crystal  symmetry  case  method  remark  result
Bi4Sb2S3  P-3m1  +1.5% biaxial strain in the (0001) plane  rVV10  -  strain energy 3.529 meV per atom; mean in-plane stress σ∥ (positive = tensile) 1.244 GPa
magnesium zinc oxide MgZn₂O₃  #139  +2.25% equibiaxial strain in (001)  PET-MAD-S 1.6 (machine-learned potential)  -  strain energy 7.446 meV per atom; mean in-plane stress σ∥ (positive = tensile) 5.215 GPa
InAl4N2P3  R3m  +3% biaxial strain in the (10-10) plane, other dimensions held  PBEsol  -  strain energy 22.33 meV per atom; mean in-plane stress σ∥ (positive = tensile) 6.524 GPa
ZrTi2Pt3Si3  P3m1  +1% biaxial strain in the (0001) plane  r2SCAN  -  strain energy 3.433 meV per atom; mean in-plane stress σ∥ (positive = tensile) 3.096 GPa
Li2Ga2S3Se  C2  +2.25% shear strain between [001] and [010]  r2SCAN  -  strain energy 0.843 meV per atom; shearing stress 0.578 GPa
strontium copper oxide SrCuO₂  #63  -1% equibiaxial strain in (010)  optPBE-vdW  -  strain energy 1.564 meV per atom; mean in-plane stress σ∥ (positive = tensile) -1.437 GPa
aluminum phosphide AlP  #136  +0.5% equibiaxial strain in (100)  BEEF-vdW  -  strain energy 0.341 meV per atom; mean in-plane stress σ∥ (positive = tensile) 0.590 GPa
wurtzite CdSe  -  uniaxial strain ∥ [112̄0]: +1.5%  MS-B86bl  -  strain energy 0.764 meV per atom; axial stress under uniaxial loading (tensile positive) 0.656 GPa
CuAl  Pm-3m  +2.4% biaxial strain in the (001) plane  BEEF-vdW  doubtful  strain energy -8.912 meV per atom
Pb3SnSeTe3  P4/mmm  +2% biaxial strain in the (001) plane  optB88-vdW  -  strain energy 9.244 meV per atom; mean in-plane stress σ∥ (positive = tensile) 2.022 GPa
TaIrGe  F-43m  +2% biaxial strain in the (110) plane, other dimensions held  r2SCAN  -  strain energy 20.93 meV per atom; mean in-plane stress σ∥ (positive = tensile) 8.952 GPa
InAl₂BN₄  #111  +3% equibiaxial strain in (001)  PBEsol+D3(BJ)  -  strain energy 16.87 meV per atom; mean in-plane stress σ∥ (positive = tensile) 8.491 GPa